MS0 run on Al4Ag in C2/m, monoclinic, substitutional Ge on the Al site (Ge_{Al}), 1 in 24 (remark: doubtful: it includes the strain energy of another functional's geometry) finished: substitution energy = 0.33 eV
GAM run on NbTaTi2C4 in P4mm, tetragonal, (110) facet, 11.0 Å film finished: work function = 3.61 eV
DFT-r2SCAN run on Ge3Si3C2 in Pmm2, neutral Si vacancy (site 2 of 3), 32-atom cell, from the pure elements (remark: doubtful) finished: formation energy = 0.64 eV
r2SCAN+SOC run on Mn2Ge in P63/mmc, hexagonal, (10-10) facet, 3.6 Å film finished: magnetic moment = 2.47 μB/atom
DFT-PBEsol run on SnGaZr4C2 in P-6m2, hexagonal, (11-20) facet, 8.3 Å film finished: work function = 3.25 eV
DFT (LDA) run on Sn2HfS2Te4 in Cm, monoclinic finished: density of states within about 0.4 eV of the Fermi level = 0.454 states/eV per atom
r2SCAN+SOC run on Pt2Y7Se2 in Imm2, orthorhombic, neutral Pt vacancy (V_{Pt}), 33-atom cell, from the pure elements (remark: doubtful: it includes the strain energy of another functional's geometry) finished: formation energy = 3.80 eV
LC-ωPBE run on Rb3NaW2O8 in P-3m1, Ta substituting for W, 1 in 6 finished: net spin moment of the cell = 1 μB
DFT-PBEsol run on In6Zr5Hf in Immm, orthorhombic, (001) facet, 6.6 Å film finished: work function = 3.95 eV
DFT-r2SCAN run on fcc ruthenium metal, (110) facet, 12.0 Å film finished: work function = 4.38 eV [experiment: Ru (P63/mmc): work function = 4.73 eV (contact potential difference)]
DFT-PBEsol run on Cu3MgSr2As4 in P-4m2, tetragonal, substitutional P on the As site (P_{As}) (site 2 of 3), 1 in 16 finished: density of states within about 0.4 eV of the Fermi level = 0.169 states/eV per atom
SCAN run on SnHg3Se4 in I-42m (remark: doubtful: it includes the strain energy of another functional's geometry) finished: formation energy = -0.15 eV/atom
r2SCAN+D3(BJ)+SOC run on IrRhZnSi in F-43m, (110) surface, 6.3 Å film finished: calculated band gap = 0.00 eV
DFT-PBEsol run on MnMo5Nb6 in Immm, orthorhombic finished: density of states within about 0.4 eV of the Fermi level = 0.672 states/eV per atom
mBEEF run on ZrO2, (110) film, about 7 Å thick, with Se for the outermost O finished: electron affinity = 4.78 eV
HSEsol run on CdZn2SeTe2 in I-4m2, (100) surface, 6.4 Å film (remark: doubtful: it includes the strain energy of another functional's geometry) finished: surface energy = 0.35 J/m2
PET-OMat-S+D3(BJ) (machine-learned potential) run on Ti3Br5Cl in Cm finished: shear modulus (Hill average) = 21.50 GPa, Young's modulus (Hill average) = 53.58 GPa, highest zone-centre vibration of the computed cell = 336.2 cm⁻¹, energy of mixing from TiCl2 and TiBr2 in the R3m structure = 3.449 meV/atom, Poisson's ratio (Hill average) = 0.246
optB88-vdW run on PbSi3 in P-4m2, Al substituting for Pb, 1 in 8 finished: substitution energy = -0.96 eV
DFT-PBEsol run on Cu2AgY3 in P4/mmm, tetragonal, (110) facet, 4.9 Å film finished: surface energy = 1.15 J/m2
DFT (LDA) run on TlGeSbBr6 in P312, trigonal, neutral H interstitial defect (H_{i}), 27-atom cell finished: net spin moment of the cell = 1 μB, largest spin moment on one atom = 0.336 μB
vdW-DF3-opt1 run on PtRh2 in Pnma, orthorhombic, (100) facet, 10.8 Å film finished: density of states within about 0.2 eV of the Fermi level = 1.784 states/eV per atom
SG4 run on Tl2PdBr2Cl4 in I4/mmm, tetragonal finished: electron effective mass = 0.52 m_e
DFT-r2SCAN run on Al2Ga5As7 in I-4m2, tetragonal, neutral Al vacancy (V_{Al}), 28-atom cell, from the pure elements (remark: doubtful: it includes the strain energy of another functional's geometry) finished: formation energy = 4.23 eV
DFT-HSE06 run on InMgCa in I4/mmm, tetragonal, neutral O interstitial defect (O_{i}), 30-atom cell finished: density of states within about 0.4 eV of the Fermi level = 0.526 states/eV per atom